crystal; system; theory; Hf-O bond length to the leaving ligand in the reactant [Å]; total bond order to the leaving ligand (Wiberg-Mayer analysis); relaxed stretching force constant of the bond being broken [N/m]; net Bader charge on the leaving group in the reactant [e]; bond snapping energy (electronic, unrelaxed fragments) [kJ mol⁻¹]
gas-phase reaction Hf(OH)2 → Hf(OH) + OH; -; PBE0-D3(BJ); 1.893; 1.12; 396; -0.70; 558
gas-phase reaction Hf(NMe2)4(thf) → Hf(NMe2)4 + THF; thf: tetrahydrofuran; PBE0-D3(BJ); 2.464; 0.20; 41; 0.01; 84
gas-phase reaction Hf(OMe)3(OiPr) → Hf(OMe)2(OiPr) + OMe; -; PBE0-D3(BJ); 1.916; 0.96; 406; -0.67; 504
the gas-phase reaction HfCp2(OH)2 → HfCp2(OH) + OH; -; PBE0-D3(BJ); 1.981; 0.93; 281; -0.68; 507